rev-vdW-DF2 run on the reaction CH2COH* → CHCOH* + H* on Ni(111) (remark: the saddle is mainly another motion than the bond's breaking) finished: C-H distance in the transition state (breaking bond) = 1.21 Å, magnitude of the transition state's imaginary frequency (rigid slab) = 54 cm-1, net Bader charge on the adsorbate in the transition state = -0.41 e, zero-point correction to the forward barrier = -0.06 eV
rev-vdW-DF2 run on reaction cyclo[CH2CH2CHCHCH]* → CpH* + H* on Si-terminated C54-TiSi2(111) finished: C-H distance in the transition state (breaking bond) = 1.75 Å, magnitude of the transition state's imaginary frequency (rigid slab) = 672 cm-1, net Bader charge on the adsorbate in the transition state = -0.59 e, zero-point correction to the forward barrier = -0.18 eV
rev-vdW-DF2 run on the reaction CH3CH2CH2CH2* → CH3CH2CH2CH* + H* on Ru(10-15) finished: C-H distance in the transition state (breaking bond) = 1.62 Å, magnitude of the transition state's imaginary frequency (rigid slab) = 852 cm-1, net Bader charge on the adsorbate in the transition state = -0.30 e, zero-point correction to the forward barrier = -0.10 eV
rev-vdW-DF2 run on CH3C(CH2)NCH_ads → CH2C(CH2)NCH_ads + H_ads on silicon-terminated CoSi2(111) finished: C-H distance in the transition state (breaking bond) = 1.65 Å, magnitude of the transition state's imaginary frequency (rigid slab) = 863 cm-1, net Bader charge on the adsorbate in the transition state = -1.93 e, zero-point correction to the forward barrier = -0.19 eV
rev-vdW-DF2 run on reaction Ru(dmbd)(CO)3* → Ru(CH3C(CH)C(CH2)CH3)(CO)3* + H* on Ru/Si-terminated CsCl-type RuSi(110) precovered with 1.2 dmbd per nm², 1.7 nm² cell, dmbd: 2,3-dimethylbutadiene finished: C-H distance in the transition state (breaking bond) = 1.92 Å, magnitude of the transition state's imaginary frequency (rigid slab) = 390 cm-1, net Bader charge on the adsorbate in the transition state = -0.37 e, zero-point correction to the forward barrier = -0.19 eV
rev-vdW-DF2 run on reaction EtCpH* → (EtCp)* + H* on Al/Ni-terminated NiAl(110), EtCpH: 1-ethylcyclopentadiene finished: C-H distance in the transition state (breaking bond) = 1.57 Å, magnitude of the transition state's imaginary frequency (rigid slab) = 474 cm-1, net Bader charge on the adsorbate in the transition state = -0.39 e, zero-point correction to the forward barrier = -0.20 eV
rev-vdW-DF2 run on the reaction cyclo[C(CHCH)CCHCHCH]* → cyclo[C(CCH)CCHCHCH]* + H* on Ir(211) finished: C-H distance in the transition state (breaking bond) = 1.48 Å, magnitude of the transition state's imaginary frequency (rigid slab) = 795 cm-1, net Bader charge on the adsorbate in the transition state = -0.64 e, zero-point correction to the forward barrier = -0.14 eV
rev-vdW-DF2 run on step in which surface-bound cyclopentadienyl reacts with one O adatom to leave the CCHCHCHCH ring and OH bound to Co(0001) finished: C-H distance in the transition state (breaking bond) = 1.54 Å, H-O distance in the transition state (forming bond) = 1.16 Å, magnitude of the transition state's imaginary frequency (rigid slab) = 1122 cm-1, net Bader charge on the adsorbate in the transition state = -1.30 e, zero-point correction to the forward barrier = -0.15 eV
rev-vdW-DF2 run on cyclo[C(CHCH2)CHCHCHCHCH]* + O* → cyclo[C(CHCH)CHCHCHCHCH]* + OH* on Mo(321) finished: C-H distance in the transition state (breaking bond) = 1.57 Å, H-O distance in the transition state (forming bond) = 1.23 Å, magnitude of the transition state's imaginary frequency (rigid slab) = 1507 cm-1, net Bader charge on the adsorbate in the transition state = -2.49 e, zero-point correction to the forward barrier = -0.15 eV
rev-vdW-DF2 run on C2H5(ads) → C2H4(ads) + H(ads) on IrAl(110) with mixed Al/Ir termination finished: C-H distance in the transition state (breaking bond) = 1.55 Å, magnitude of the transition state's imaginary frequency (rigid slab) = 811 cm-1, net Bader charge on the adsorbate in the transition state = -0.17 e, zero-point correction to the forward barrier = -0.13 eV
rev-vdW-DF2 run on surface reaction CHCCHO* + O* ⟶ CHCCO* + OH* on the Cu(111) slab finished: C-H distance in the transition state (breaking bond) = 1.40 Å, H-O distance in the transition state (forming bond) = 1.20 Å, magnitude of the transition state's imaginary frequency (rigid slab) = 1232 cm-1, net Bader charge on the adsorbate in the transition state = -1.35 e, zero-point correction to the forward barrier = -0.17 eV
rev-vdW-DF2 run on CH3CH(CH3)NCH(ads) → CH3C(CH3)NCH(ads) + H(ads) on NiSi(111) with mixed Ni/Si termination finished: C-H distance in the transition state (breaking bond) = 1.67 Å, magnitude of the transition state's imaginary frequency (rigid slab) = 709 cm-1, net Bader charge on the adsorbate in the transition state = -1.97 e, zero-point correction to the forward barrier = -0.16 eV